First-principles data

Crystal, Case, Method, Remark, "Combined infrared band strength of their stretches following the step, for polarisation normal to the surface [km/mol]"
Si(100)-(2×1)-H phase with all dimers doubly occupied as H–Si–Si–H, "those unreacted Si-H bonds that were held in place (6 per cell) around the step Si-H* + HfCp(NMe2)3 → Si-Hf(C5H5)(NMe2)2* + HNMe2, 1.2 nm² cell", finite-field PBEsol, not checked against measurements; the product may have lower forms; each bond is taken as a local mode, 62